According to r²SCAN+SOC, tetragonal Pd-Au-Zn compound PdAuZn (space group I4mm) (+0.75% equibiaxial strain in (001)) has a cell volume per atom of 15 Å³ per atom.

According to HSE06, tetragonal Hf-Pt-Pd-Zn compound HfPtPdZn (space group I-4m2) has a bulk elastic modulus of 177 GPa.

At the PET-OMat-S (machine-learned potential) level, hexagonal ordered LaZnGe<sub>0.5</sub>Sn<sub>0.5</sub> (space group P-6m2) shows a wavenumber of the lowest-lying optical phonon at the Brillouin zone centre (negative if imaginary) of -40.52 cm⁻¹.

According to r²SCAN, tetragonal platinum indium phosphide Pt<sub>5</sub>InP (space group P4/mmm) (at the lattice parameters of Pt<sub>5</sub>AlP) has a mean density of states in a window of roughly ±0.2 eV centred on E<sub>F</sub> of 0.150 states/eV per atom.

At the r²SCAN level, cubic zinc germanide Zn<sub>2</sub>Ge (space group Fm-3m) shows a cell volume per atom of 18 Å³ per atom.

At the HSE06 level, orthorhombic Ta-Pt compound TaPt<sub>2</sub> (space group Cmcm) (under +4.5% shear between [001] and [100]) shows a calculated E<sub>g</sub> of 0.0 eV.

At the PBEsol level, tetragonal ordered Sr<sub>0.5</sub>Ca<sub>0.5</sub>CuSi (space group P4mm) (at the lattice parameters of SrCaIr<sub>2</sub>Si<sub>2</sub>) shows a ρλ along the c-axis of 31.65 10⁻¹⁶ Ω m².

According to PBEsol, Ba3Hf2SnO9 (space group P-3m1) has an average electron effective mass of 0.72 m_e.

At the optB86b-vdW level, tetragonal AlGe<sub>2</sub>Sb (space group I-42d) (+0.8% equibiaxial strain in (001)) shows a cell volume per atom of 27 Å³ per atom.

According to PET-OMat-S (machine-learned potential), trigonal Sc<sub>2</sub>CH<sub>2</sub> (space group P-3m1) (-0.5% equibiaxial strain in (0001)) has a cell volume per atom of 11 Å³ per atom.

According to LDA, monoclinic magnesium lead mercury sulfide MgPbHg<sub>2</sub>S<sub>4</sub> (space group Cm) (remark: doubtful: the gap is so narrow that the bands may be inverted) has an average electron effective mass of 0.16 m_e.

According to revPBE0, triclinic Na<sub>2</sub>La<sub>4</sub>Ta<sub>2</sub>S<sub>11</sub>O (space group P1) has a calculated direct gap E<sub>g</sub>,dir of 3.154 eV.

At the PET-OMat-S (machine-learned potential) level, trigonal V-Nb compound VNb<sub>2</sub> (space group P-3m1) shows a cell volume per atom of 17 Å³ per atom.

According to HSEsol+SOC, rhombohedral lutetium lanthanum nitride LuLaN<sub>2</sub> (space group R-3m) has a calculated direct gap E<sub>g</sub>,dir of 0.877 eV.

According to PBEsol, orthorhombic ordered AlAs<sub>0.6</sub>Sb<sub>0.4</sub> (space group Imm2) (remark: without LO-TO splitting) has a highest Γ-point phonon frequency of 351 cm⁻¹.

According to LDA, tetragonal Nb-Ru compound Nb<sub>2</sub>Ru (space group I4/mmm) has a bulk elastic modulus of 243 GPa.

At the r²SCAN level, V2GaC (space group R-3m) shows an E<sub>form</sub> of -0.5 eV per atom.

According to LDA, monoclinic yttrium silver tin sulfide YAgSn<sub>2</sub>S<sub>4</sub> (space group P2/m) (-1% [001] uniaxial strain) has a cell volume per atom of 22 Å³ per atom.

According to optB86b-vdW, tetragonal Ta-Ir-Pt-Zn compound TaIrPtZn (space group I-4m2) has an E<sub>form</sub> of -0.6 eV per atom.

According to BLYP, trigonal SrBiAsO<sub>6</sub> (space group P312) (-1.2% equibiaxial strain in (0001)) has a cell volume per atom of 15 Å³ per atom.

At the r²SCAN level, rhombohedral Hf-Cr-Mn compound Hf<sub>2</sub>CrMn<sub>3</sub> (space group R-3m) (+0.75% [1-100] uniaxial strain) (remark: doubtful) shows a calculated E<sub>g</sub> of 0.0 eV.

At the HSE06 level, ScCoIr2B2 (space group Cccm) (remark: doubtful: the differences between the cells may be largely numerical noise or rounding) shows a mean density of states in a window of roughly ±0.4 eV centred on E<sub>F</sub> of 0.243 states/eV per atom.

At the PBEsol level, In6NP4As (space group R3) (-1% biaxial strain in the (0001) plane) shows a cell volume per atom of 23 Å³ per atom.

According to r²SCAN, monoclinic Fe-Ga compound Fe<sub>5</sub>Ga (space group C2/m) (+2.4% [010] uniaxial strain, lateral dimensions fixed) has a mean density of states in a window of roughly ±0.2 eV centred on E<sub>F</sub> of 0.508 states/eV per atom, a spin polarisation near the Fermi level of -26.15 %, a largest atomic spin magnetic moment of 2.767 Bohr magnetons, a strain energy per atom of 6.464 meV per atom and a uniaxial normal stress (compression negative) of 6.873 GPa.